## YAl₃N₄ (Cm), substitutional K on the Y site, alloy with an ordered atomic arrangement
HSE06 results
remark: this charge state isn't settled
distance between K and its nearest neighbor N in the 0 charge state: 2.28 Å
off-center displacement of K (charge state 0): 0.26 Å
distance between K and its nearest neighbor N in the -1 charge state: 2.27 Å
off-center displacement of K (charge state -1): 0.21 Å
distance between K and its nearest neighbor N in the -2 charge state: 2.33 Å
off-center displacement of K (charge state -2): 0.09 Å